tetragonal Ti3Cu4 (space group I4/mmm)
functional: DFT (PBEsol)
total magnetic moment per atom: 0.05 μB/atom

orthorhombic Co5Ag3 (space group Pmm2)
functional: DFT (r2SCAN)
total magnetic moment per atom: 1.19 μB/atom

orthorhombic Cu2CoSnS4 (copper cobalt tin sulfide) (space group Fmm2), -2% [010] uniaxial strain
functional: DFT (PBEsol)
total magnetic moment per atom: 0.00 μB/atom

orthorhombic Fe5Hg (space group Cmmm)
functional: DFT (r2SCAN)
total magnetic moment per atom: 2.24 μB/atom

TaCo7 (space group Fm-3m)
functional: OFR2
total magnetic moment per atom: 1.14 μB/atom

TiCoGe (space group P-62m), at 10 GPa
functional: DFT (PBEsol)
total magnetic moment per atom: 0.00 μB/atom

tetragonal CaCuFeGe2 (space group I-4m2)
functional: PBEsol+SOC
remark: not the ground state
total magnetic moment per atom: 0.42 μB/atom

cubic FeIn4 (space group Im-3m)
functional: DFT (PBEsol)
total magnetic moment per atom: 0.35 μB/atom

Fe7Pt (space group I4/mmm)
functional: vdW-DF2
total magnetic moment per atom: 2.34 μB/atom

hexagonal Mn2Co3Si (space group P63/mmc)
functional: PBEsol+SOC
total magnetic moment per atom: 1.73 μB/atom

tetragonal EuZnSbF (space group P4/nmm)
functional: PBEsol+SOC
total magnetic moment per atom: 1.72 μB/atom

triclinic C6H16CoN10O8 (space group P-1), +1.2% (001) biaxial strain
functional: rVV10
total magnetic moment per atom: 0.07 μB/atom

orthorhombic MnFe8Ni3 (space group Pmmm), at 5 gigapascals
functional: DFT (PBEsol)
total magnetic moment per atom: 2.05 μB/atom

CoCu7 (space group P-6m2), on the lattice of AgCu7
functional: DFT (r2SCAN)
total magnetic moment per atom: 0.26 μB/atom

cubic WIrCoCu (space group F-43m)
functional: DFT (r2SCAN)
remark: doubtful
total magnetic moment per atom: 0.30 μB/atom

rhombohedral Mn6Te5S (space group R3), +1.6% [11-20] uniaxial strain, lateral dimensions fixed
functional: DFT (PBEsol)
total magnetic moment per atom: 0.00 μB/atom

orthorhombic PtCo3B2 (space group Fmm2), in the NiCo3B2 lattice
functional: DFT (r2SCAN)
total magnetic moment per atom: 0.64 μB/atom

orthorhombic VMnCoPd (space group Pmmm)
functional: mBEEF
remark: doubtful
total magnetic moment per atom: 0.70 μB/atom

tetragonal CoPtMn2 (space group I-4m2)
functional: hybrid DFT (HSE06)
total magnetic moment per atom: 2.67 μB/atom

tetragonal Y3Fe2Au (space group P4/mmm)
functional: PBEsol+SOC
remark: doubtful: the cell's symmetry or starting geometry may have kept it from a lower structure
total magnetic moment per atom: 0.59 μB/atom

tetragonal SrMnZnP (space group P4/nmm)
functional: DFT (r2SCAN)
total magnetic moment per atom: 0.41 μB/atom

orthorhombic MnSO4 (manganese sulfate) (space group Cmcm)
functional: optB86b-vdW
total magnetic moment per atom: 0.83 μB/atom

rhombohedral RbIrF6 (rubidium hexafluoroiridate(V)) (space group R-3m)
functional: DFT-LDA
total magnetic moment per atom: 0.25 μB/atom

ZnNi3 (space group I4/mmm)
functional: optB88-vdW
total magnetic moment per atom: 0.24 μB/atom